Formula  Symmetry  System  Theory  (0/-1) charge transition level above the VBM [eV]  (0/-1) charge transition level below the CBM [eV]
Ag₃PS₄ (silver thiophosphate)  Pmn2₁  V(Ag), Wyckoff site 4b, x = 0.22, y = 0.3, z = 0.45  r2SCAN with HSE06 band edges  0.14  2.10